| crystal | space group | system | theory | RPBE energy relative to the mixture of competing phases [meV atom⁻¹] |
|---|---|---|---|---|
| Sn3Li | F-43m | compare: mixture | RPBE against the same mixture | 53 |
| BiSr | P6_3/mmc | compare: mixture | RPBE against the same mixture | -6 |
| YGeI | P-3m1 | compare: mixture | RPBE against the same mixture | 70 |
| PdBe12 | I4/mmm | compare: mixture | RPBE against the same mixture | 78 |
| K2CuAuI4 | Fmm2 | compare: mixture | RPBE against the same mixture | -7 |
| ZrInS2 | R3m | compare: mixture | RPBE against the same mixture | 15 |